{"formula": "TiN(111) surface with a full O monolayer at bulk-continuation N sites, one in three O present as O-H", "case": "reaction Ru(C6H6)(chd) → Ru(C6H6)* + chd (Ru(C6H6)(chd) = (benzene)(1,3-cyclohexadiene)ruthenium), 0.93 nm² cell", "xc": "rev-vdW-DF2//r2SCAN+rVV10", "remark": "not checked against measurements; a structure isn't fully relaxed", "reaction energy (from the separated reactants to the adsorbed products) [eV]": 0.93, "desorption energy of the gaseous product [eV]": 0.55}
{"formula": "clean (110) surface of tungsten", "case": "reaction [C6H6N]* + Si(OH)(OtBu)3 → OH* + [C6H6N]Si(OtBu)3* (Si(OH)(OtBu)3 = tris(tert-butoxy)(hydroxy)silane) at a full inhibitor layer of aniline (bound by aniline → C6H6N* + ½ H2; 2.7 per nm²), 1.48 nm² cell", "xc": "r2SCAN+rVV10", "remark": "not checked against measurements", "reaction energy (from the separated reactants to the adsorbed products) [eV]": -0.69}
{"formula": "a-HfO2 slab with 6.7 surface OH per nm²", "case": "reaction O-H* + Hf(NMe2)4 → O-Hf(NMe2)3* + HNMe2 (Hf(NMe2)4 = tetrakis(dimethylamido)hafnium) at a full inhibitor layer of HCOOH (bound by HCOOH + OH* → CHO2* + H2O; 6.7 per nm²), less one molecule per cell,, 1.19 nm² cell", "xc": "r2SCAN+rVV10", "remark": "not checked against measurements; one patch of a glass that a learned potential made; other bonds change too; the inhibitors move aside, over an unknown barrier", "reaction energy (from the separated reactants to the adsorbed products) [eV]": -1.52, "reaction energy (from the separated reactants to the separated products) [eV]": -1.02}
{"formula": "amorphous SiO2 with 4.1 OH per nm²", "case": "reaction O-H* + Mo(MeCp)(CO)2(NO) → O-Mo(CO)2(NO)* + MeCpH (Mo(MeCp)(CO)2(NO) = dicarbonyl(methylcyclopentadienyl)(nitrosyl)molybdenum) at a full inhibitor layer of bis(dimethylamino)dimethylsilane (bound by SiMe2(NMe2)2 + H* → SiC4H12N* + C2H7N; 2.1 per nm²), 1.45 nm² cell", "xc": "ωB97M-V//r2SCAN+rVV10", "remark": "not checked against measurements; one patch of a glass that a learned potential made; the slab has a lower form", "reaction energy (from the separated reactants to the adsorbed products) [eV]": -0.07, "reaction energy (from the separated reactants to the separated products) [eV]": 0.70}